DFT results

## SrHfPdAs2 (I-4m2), on the lattice of SrHfNiAs2
DFT-PBEsol results
remark: without LO-TO splitting
maximum zone-center phonon frequency (no LO-TO splitting): 228 cm^-1

## hafnium molybdate (#164)
HSE06+D3 results
ρ$_{calc}$: 4.610 g/cm3
mean distance to the closest neighbouring atom: 1.769 angstrom
cell length a: 5.825 angstrom
lattice constant c: 6.111 angstrom
mean Mo–neighbor distance (4 nearest neighbors): 1.754 angstrom